zinc-blende indium phosphide (F-43m), nearest-neighbor Va_In–O_P pair, charge -1, spin 1/2, about Cs symmetry, nucleus: P with 3 In at 2.51 to 2.53 Å, 3.98 Å from the atom with the most spin, mean of 2 alike
functional: PBEsol on HSE06 geometries
remark: the isotropic part lacks core polarization; in a test radical the isotropic part was over 25% off the all-electron value
isotropic ³¹P hyperfine coupling constant: 70.9 MHz
dipolar ³¹P hyperfine coupling T (A∥ = A_iso + 2T): 13.1 MHz

Rh(acac)3* → Rh(CH3C(O)CHC(CH2)O)(acac)2* + H* on acac-modified Rh(211) (acac coverage 1.1 nm⁻²), 1.78 nm² cell, acac: acetylacetonate
functional: harmonic transition-state theory on optB88-vdW//rev-vdW-DF2
remark: the same calculation in rev-vdW-DF2 missed its lab check on clean surfaces' barriers; the barrier may be too high, as the path starts above the reactants' lowest state; may be too fast, as any rise to the separated fragments isn't counted
log10 of the rate constant of the forward reaction in s⁻¹ at 200 °C: 2.3
log10 of the rate constant of the forward reaction in s⁻¹ at 300 °C: 3.9
log10 of the rate constant of the forward reaction in s⁻¹ at 400 °C: 5.0

Mn substituting for Al at the Σ9 (221)[1-10] symmetric tilt grain boundary in CsCl-type NiAl, 1.35 solute atoms per nm²
functional: PBEsol
remark: not checked against measurements; a lower structure may exist
E_seg at the most stable site vs. the same site type in bulk NiAl (negative if bound): -0.12 eV

fluorinated monoclinic ZrO2(-111), with 18.0 F per nm², etch step HF(g) → F (on 1 Zr) + H (on 1 O), with the surface's Zr-F and Zr-F formed, and O-Zr and Zr-F parted (HF splitting its H-F bond, starting over Zr and O), 1.33 nm² cell
functional: r2SCAN+rVV10
remark: the saddle covers only a later part of the step; the surface is metastable, as it has a lower form
zero-point contribution to the activation barrier measured from the adsorbed reactant: -0.07 eV
ΔE_ZPE of the transition state vs. separated reactants: 0.00 eV